Simulation summary

Within r2SCAN, zinc-blende GaP (F-43m) is found to have a crystal density of 4.13 g/cc, an energy above the lowest-energy combination of other phases of -459 meV per atom and a cohesion energy of 3.64 eV/atom. In experiments on GaP (F-43m), the density is 4.138 g/cm³ (cubic, 300 K) and the cohesive energy is 3.51 eV per atom (zincblende).
Within r2SCAN, MoNbGeSi3 (P4mm, no. 99) is found to have a crystal density of 6.66 g/cc, an energy above the lowest-energy combination of other phases of 86 meV per atom, a cohesion energy of 5.36 eV/atom and a DOS(EF) of 0.21 per eV per atom.
PtPdNd2O5 (Pm, no. 6) was studied in r2SCAN, where its crystal density equals 9.12 g/cc and its energy above the lowest-energy combination of other phases equals -10 meV per atom.
Hg3Na (P6/mmm, no. 191) (treated as non-magnetic) was studied in r2SCAN, where its crystal density equals 10.48 g/cc, its cohesion energy equals 0.82 eV/atom and its DOS(EF) equals 0.43 per eV per atom.
Within r2SCAN, ScNaB4 (P6/mmm, no. 191) is found to have a crystal density of 2.84 g/cc, an energy above the lowest-energy combination of other phases of 198 meV per atom, a cohesion energy of 5.28 eV/atom and a DOS(EF) of 0.37 per eV per atom.
La3CaTe4 (Pm-3m, no. 221) was studied in r2SCAN+rVV10, where its crystal density equals 6.01 g/cc, its energy above the lowest-energy combination of other phases equals 25 meV per atom, its cohesion energy equals 4.95 eV/atom and its DOS(EF) equals 0.51 per eV per atom.
Nb3V3O8 (Cm) was studied in r2SCAN+U, where its crystal density equals 5.94 g/cc and its energy above the lowest-energy combination of other phases equals 122 meV per atom.
Within r2SCAN, Hf2Be3O7 (P-421m, no. 113) is found to have a crystal density of 7.60 g/cc, an energy above the lowest-energy combination of other phases of 131 meV per atom and a cohesion energy of 6.93 eV/atom.